At the TASK level, a Si vacancy with added 3 H near the interface of SiO2 on the polar faces of 4H-SiC (interface 1 (SiO₂ on the silicon face, (0001), of 4H-SiC), 0.7 Å into the 4H-SiC) (remark: one site in one model; one charge is only metastable; the same calculation in HSE06 missed its lab check) shows an E(+1/0) − E_V in terms of the 4H-SiC valence band edge of -0.32 eV.